Simulation summary

perovskite (SrTiO$_{3}$)_8 cell with N occupying 1 and F occupying 1 of the O positions, lowest-energy configuration found, zero stress, space group P1, pseudocubic axes a ≤ b ≤ c, single-domain response at 0 K and constant strain
functional: PBEsol
remark: the same calculation in r2SCAN+rVV10 missed its lab check; functionals disagree on how polar it is; the cell is polar, so this may be a frozen ferroelectric's response; its symmetry isn't settled; omits the quantum motion that keeps real SrTiO3 non-polar
a-axis relative permittivity between −1 and +1 MV/cm: 196
P$_{ind}$ at 1 MV/cm along the less polarizable of +a and −a: 17.16 μC cm⁻²
energy stored per unit volume at 1 MV/cm along a, in the less easily polarised sense: 4.99 J/cm³
ΔP$_{a}$ at E = 1 MV/cm (softer polarity): 17.29 μC cm⁻²
energy stored per unit volume at 1 MV/cm along a, in the more easily polarised sense: 5.82 J/cm³

rutile TiO$_{2}$ with 1 Ti replaced by Ge in a supercell of 8 formula units, (110)-oriented single-domain C2/m film, biaxial misfit strain u$_{m}$ = 0%, parent rutile axes ordered a ≤ b, 0 K, fixed-strain boundary conditions
functional: PBEsol
remark: the same calculation in r2SCAN+rVV10 missed its lab check; for one orientation of the dopants; undoped rutile TiO2 comes out much too soft
out-of-plane dielectric constant between fields of ±1 MV/cm: 114
induced out-of-plane polarisation at a field of 1 MV/cm: 10.01 μC cm⁻²
stored energy density at an out-of-plane field of 1 MV/cm: 5.44 J/cm³

rutile TiO$_{2}$ with 1 Ti replaced by Ge in a supercell of 8 formula units, fully strained (101) epi film on RuO$_{2}$, SG P-1, ideal rutile axes, single domain, 0 K, const. strain
functional: PBEsol
remark: the same calculation in r2SCAN+rVV10 missed its lab check; undoped rutile TiO2 comes out much too soft
out-of-plane dielectric constant between fields of ±1 MV/cm: 159
induced out-of-plane polarisation at a field of 1 MV/cm: 13.99 μC cm⁻²
stored energy density at an out-of-plane field of 1 MV/cm: 6.68 J/cm³

perovskite SrTiO$_{3}$ with 1 Sr replaced by La and 1 Ti by Ga in a supercell of 8 formula units, one SQS supercell relaxed to zero stress, P1 symmetry, a$_{pc}$ ≤ b$_{pc}$ ≤ c$_{pc}$, monodomain, fixed-strain response at T = 0 K
functional: LDA
remark: the same calculation in r2SCAN+rVV10 missed its lab check; functionals disagree on how polar it is; the cell is polar, so this may be a frozen ferroelectric's response; omits the quantum motion that keeps real SrTiO3 non-polar
secant permittivity along c between ±1 MV/cm: 144
induced polarization P$_{ind}$ at E = 1 MV/cm (along c, stiffer polarity): 11.89 μC cm⁻²
stored energy density at 1 MV/cm along c (stiffer field polarity): 5.23 J/cm³
field-induced polarization at 1 MV/cm along c (softer field polarity): 13.38 μC cm⁻²
U$_{stored}$ (E = 1 MV/cm, E ∥ c, softer polarity): 5.85 J/cm³

BaSnO$_{3}$ perovskite, stress-free, space group Pm-3m, pseudocubic axes a ≤ b ≤ c, single domain at 0 K and fixed strain
functional: r2SCAN+rVV10 with PBEsol's Born charges and ε∞
remark: not checked against measurements
b-axis relative permittivity between −1 and +1 MV/cm: 18.3
b-axis polarization induced by an electric field of 1 MV/cm: 1.54 μC cm⁻²
energy-storage density W at E = 1 MV/cm (E ∥ b): 0.77 J/cm³

rutile-type TiO$_{2}$ with 2 In on the Ti sublattice and 2 F on the O sublattice per 8-formula-unit cell, lowest arrangement found, stress-free, space group Amm2, the ideal rutile cell's axes a ≤ b, single domain at 0 K and fixed strain
functional: LDA
remark: the same calculation in r2SCAN+rVV10 missed its lab check; undoped rutile TiO2 comes out much too soft
b-axis relative permittivity between −1 and +1 MV/cm: 53.5
induced polarization along b at 1 MV/cm (stiffer sense): 4.56 μC cm⁻²
energy stored per unit volume in a 1 MV/cm field along the stiffer of the ±b directions: 2.25 J/cm³
b-axis polarization induced by a 1 MV/cm field of the softer polarity: 4.73 μC cm⁻²
stored energy density U under an electric field of 1 MV/cm in the more polarizable sense along b: 2.36 J/cm³

Ruddlesden-Popper phase Ca$_{3}$Hf$_{2}$O$_{7}$, (001) film at 0% biaxial strain, space group Cmc21, the ideal Ruddlesden-Popper cell's axes a ≤ b, single domain at 0 K and fixed strain
functional: LDA
remark: not checked against measurements
out-of-plane dielectric constant between fields of ±1 MV/cm: 20.7
induced out-of-plane polarisation at a field of 1 MV/cm: 1.74 μC cm⁻²
stored energy density at an out-of-plane field of 1 MV/cm: 0.88 J/cm³

rutile-phase TiO$_{2}$ containing 4 In and 4 Sb in place of Ti atoms per 8 formula units, lowest arrangement found, stress-free, space group P-421m, the ideal rutile cell's axes a ≤ b, single domain at 0 K and fixed strain
functional: r2SCAN+rVV10 with PBEsol's Born charges and ε∞
remark: this method missed its lab check; undoped rutile TiO2 comes out much too soft
b-axis relative permittivity between −1 and +1 MV/cm: 13.7
b-axis polarization induced by an electric field of 1 MV/cm: 1.13 μC cm⁻²
energy-storage density W at E = 1 MV/cm (E ∥ b): 0.57 J/cm³

perovskite SrHfO$_{3}$ with 1 Hf replaced by Si in a supercell of 8 formula units, R-3, relaxed at zero stress, pseudocubic axes a ≤ b ≤ c, monodomain, mechanically clamped response at 0 K
functional: PBEsol
remark: not checked against measurements
secant permittivity along c between ±1 MV/cm: 38.7
P$_{ind}$ along c (E = 1 MV/cm): 3.34 μC cm⁻²
dielectric energy density at an applied field of 1 MV/cm in the c direction: 1.66 J/cm³

PbTiO$_{3}$ perovskite, (001) film at +2% biaxial strain, space group Amm2, pseudocubic axes a ≤ b, single domain at 0 K and fixed strain
functional: r2SCAN+rVV10 with PBEsol's Born charges and ε∞
remark: this method missed its lab check; the cell is polar, so this may be a frozen ferroelectric's response
out-of-plane dielectric constant between fields of ±1 MV/cm: 121
induced out-of-plane polarisation at a field of 1 MV/cm: 10.65 μC cm⁻²
stored energy density at an out-of-plane field of 1 MV/cm: 5.26 J/cm³

TiO$_{2}$ with a rutile-type crystal structure, (100) film strained 25% of the way to the lattice of IrO2, space group P42/mnm, the ideal rutile cell's axes, single domain at 0 K and fixed strain
functional: r2SCAN+rVV10 with PBEsol's Born charges and ε∞
remark: this method missed its lab check; functionals disagree on whether it's polar; its symmetry isn't settled; undoped rutile TiO2 comes out much too soft
out-of-plane dielectric constant between fields of ±1 MV/cm: 268
induced out-of-plane polarisation at a field of 1 MV/cm: 23.67 μC cm⁻²
stored energy density at an out-of-plane field of 1 MV/cm: 9.25 J/cm³

TiO$_{2}$ (structure type: anatase), (001)-oriented film under +2% biaxial strain, space group I41/amd, axes of the ideal anatase cell with a ≤ b, single domain, 0 K, constant strain
functional: r2SCAN+rVV10 with PBEsol's Born charges and ε∞
remark: this method missed its lab check
out-of-plane dielectric constant between fields of ±1 MV/cm: 26.6
induced out-of-plane polarisation at a field of 1 MV/cm: 2.27 μC cm⁻²
stored energy density at an out-of-plane field of 1 MV/cm: 1.14 J/cm³

TiO$_{2}$ with a rutile-type crystal structure, monodomain C2/m phase in a (111) film, in-plane lattice taken 50% of the way from unstrained to that of RuO$_{2}$, ideal rutile axes a ≤ b, fixed cell at 0 K
functional: PBEsol
remark: the same calculation in r2SCAN+rVV10 missed its lab check; undoped rutile TiO2 comes out much too soft
out-of-plane dielectric constant between fields of ±1 MV/cm: 352
induced out-of-plane polarisation at a field of 1 MV/cm: 31.10 μC cm⁻²
stored energy density at an out-of-plane field of 1 MV/cm: 13.24 J/cm³

anatase polymorph of TiO$_{2}$ doped substitutionally with 2 La (for Ti) and interstitially with 2 Li per 8 formula units, space group P-1, lowest-energy configuration sampled, fully relaxed at zero pressure, a ≤ b in the parent anatase frame, single domain, strain held fixed, 0 K
functional: r2SCAN+rVV10 with PBEsol's Born charges and ε∞
remark: this method missed its lab check; the anatase cell is partly reconstructed
a-axis relative permittivity between −1 and +1 MV/cm: 60.5
a-axis polarisation induced by a field of 1 MV/cm: 5.27 μC cm⁻²
energy storage density at 1 MV/cm along the a axis: 2.70 J/cm³

perovskite SrTiO$_{3}$ with 5 Ti replaced by Zr in a supercell of 8 formula units, one SQS supercell relaxed to zero stress, P1 symmetry, a$_{pc}$ ≤ b$_{pc}$ ≤ c$_{pc}$, monodomain, fixed-strain response at T = 0 K
functional: LDA
remark: not checked against measurements; the cell is polar, so this may be a frozen ferroelectric's response; omits the quantum motion that keeps real SrTiO3 non-polar
secant permittivity along c between ±1 MV/cm: 59.0
induced polarization P$_{ind}$ at E = 1 MV/cm (along c, stiffer polarity): 5.12 μC cm⁻²
stored energy density at 1 MV/cm along c (stiffer field polarity): 2.54 J/cm³
field-induced polarization at 1 MV/cm along c (softer field polarity): 5.14 μC cm⁻²
U$_{stored}$ (E = 1 MV/cm, E ∥ c, softer polarity): 2.56 J/cm³

perovskite SrTiO$_{3}$ with 1 Ti replaced by Zr in a supercell of 4 formula units, +1% biaxially strained (001) layer, P1 symmetry, pseudocubic setting with a ≤ b, single domain, fixed cell at 0 K
functional: r2SCAN+rVV10 with PBEsol's Born charges and ε∞
remark: this method missed its lab check; for one orientation of the dopants; seems to include a switch that may be irreversible; the cell is polar, so this may be a frozen ferroelectric's response; omits the quantum motion that keeps real SrTiO3 non-polar
out-of-plane dielectric constant between fields of ±1 MV/cm: 175
out-of-plane polarization change ΔP$_{⊥}$ under a field of 1 MV/cm applied in the stiffer sense: 4.10 μC cm⁻²
stored energy density U (E = 1 MV/cm, out of plane, stiffer polarity): 1.98 J/cm³

anatase TiO$_{2}$ co-doped with 2 La and 1 W on Ti sites per 8 formula units, lowest-energy configuration found, relaxed to zero stress, space group P1, parent anatase axes with a ≤ b, single domain at 0 K and constant strain
functional: LDA
remark: the same calculation in r2SCAN+rVV10 missed its lab check; the anatase cell is probably only metastable; the anatase cell is partly reconstructed
a-axis relative permittivity between −1 and +1 MV/cm: 38.4
P$_{ind}$ at 1 MV/cm along the less polarizable of +a and −a: 3.15 μC cm⁻²
energy stored per unit volume at 1 MV/cm along a, in the less easily polarised sense: 1.51 J/cm³
ΔP$_{a}$ at E = 1 MV/cm (softer polarity): 3.48 μC cm⁻²
energy stored per unit volume at 1 MV/cm along a, in the more easily polarised sense: 1.73 J/cm³

rutile TiO$_{2}$ with 2 Ti replaced by Al and 1 oxygen vacancy in a supercell of 16 formula units, most stable of the configurations considered, (110) layer coherent with IrO$_{2}$, sp. gr. Cm, a ≤ b (ideal rutile axes), single domain at 0 K, cell shape and volume fixed
functional: r2SCAN+rVV10 with PBEsol's Born charges and ε∞
remark: this method missed its lab check; the rutile cell can't hold a distortion that may lower it; for one orientation of the dopants; the cell is polar, so this may be a frozen ferroelectric's response; undoped rutile TiO2 comes out much too soft
out-of-plane dielectric constant between fields of ±1 MV/cm: 49.8
out-of-plane polarization change ΔP$_{⊥}$ under a field of 1 MV/cm applied in the stiffer sense: 4.27 μC cm⁻²
stored energy density U (E = 1 MV/cm, out of plane, stiffer polarity): 2.11 J/cm³

Ruddlesden-Popper phase Sr$_{3}$Ti$_{2}$O$_{7}$, stress-free, space group I4/mmm, the ideal Ruddlesden-Popper cell's axes a ≤ b, single domain at 0 K and fixed strain
functional: PBEsol
remark: the same calculation in r2SCAN+rVV10 missed its lab check
b-axis relative permittivity between −1 and +1 MV/cm: 136
b-axis polarization induced by an electric field of 1 MV/cm: 11.94 μC cm⁻²
energy-storage density W at E = 1 MV/cm (E ∥ b): 5.09 J/cm³

perovskite SrSnO3, (111) film at +2% biaxial strain, space group P21/c, pseudocubic axes a ≤ b ≤ c, single domain at 0 K and fixed strain
functional: LDA
remark: not checked against measurements
out-of-plane dielectric constant between fields of ±1 MV/cm: 15.5
induced out-of-plane polarisation at a field of 1 MV/cm: 1.28 μC cm⁻²
stored energy density at an out-of-plane field of 1 MV/cm: 0.64 J/cm³

rutile TiO2 with 2 Y for Ti and 1 O vacancy in 16 formula units, lowest arrangement found, stress-free, space group P1, the ideal rutile cell's axes a ≤ b, single domain at 0 K and fixed strain
functional: LDA
remark: the same calculation in r2SCAN+rVV10 missed its lab check; the rutile cell is partly reconstructed; the rutile cell can't hold a distortion that may lower it; seems to include a switch that may be irreversible; the cell is polar, so this may be a frozen ferroelectric's response; undoped rutile TiO2 comes out much too soft
secant permittivity along c between ±1 MV/cm: 192
induced polarization P$_{ind}$ at E = 1 MV/cm (along c, stiffer polarity): 10.69 μC cm⁻²
stored energy density at 1 MV/cm along c (stiffer field polarity): 4.90 J/cm³
field-induced polarization at 1 MV/cm along c (softer field polarity): 23.14 μC cm⁻²
U$_{stored}$ (E = 1 MV/cm, E ∥ c, softer polarity): 10.07 J/cm³

rutile TiO2 with 2 Ga for Ti and 1 O vacancy in 8 formula units, lowest arrangement found, (110) film at -2% biaxial strain, space group Cm, the ideal rutile cell's axes a ≤ b, single domain at 0 K and fixed strain
functional: PBEsol
remark: the same calculation in r2SCAN+rVV10 missed its lab check; for one orientation of the dopants; seems to include a switch that may be irreversible; the cell is polar, so this may be a frozen ferroelectric's response; undoped rutile TiO2 comes out much too soft
out-of-plane dielectric constant between fields of ±1 MV/cm: 137
out-of-plane polarization change ΔP$_{⊥}$ under a field of 1 MV/cm applied in the stiffer sense: 8.93 μC cm⁻²
stored energy density U (E = 1 MV/cm, out of plane, stiffer polarity): 4.23 J/cm³

rutile TiO$_{2}$ with 3 Ti replaced by Sn in a supercell of 8 formula units, one quasi-random cell, stress-free, space group Imm2, the ideal rutile cell's axes a ≤ b, single domain at 0 K and fixed strain
functional: LDA
remark: the same calculation in r2SCAN+rVV10 missed its lab check; functionals give different space groups; seems to include a switch that may be irreversible; the cell is polar, so this may be a frozen ferroelectric's response; undoped rutile TiO2 comes out much too soft
b-axis relative permittivity between −1 and +1 MV/cm: 138
induced polarization along b at 1 MV/cm (stiffer sense): 4.53 μC cm⁻²
energy stored per unit volume in a 1 MV/cm field along the stiffer of the ±b directions: 2.20 J/cm³
b-axis polarization induced by a 1 MV/cm field of the softer polarity: 19.78 μC cm⁻²
stored energy density U under an electric field of 1 MV/cm in the more polarizable sense along b: 2.23 J/cm³

Si-substituted anatase TiO$_{2}$ (1 Si on Ti sites per 8 formula units), (101) film at -2% biaxial strain, space group Cm, the ideal anatase cell's axes, single domain at 0 K and fixed strain
functional: r2SCAN+rVV10 with PBEsol's Born charges and ε∞
remark: this method missed its lab check
out-of-plane dielectric constant between fields of ±1 MV/cm: 44.1
out-of-plane polarization change ΔP$_{⊥}$ under a field of 1 MV/cm applied in the stiffer sense: 3.81 μC cm⁻²
stored energy density U (E = 1 MV/cm, out of plane, stiffer polarity): 1.90 J/cm³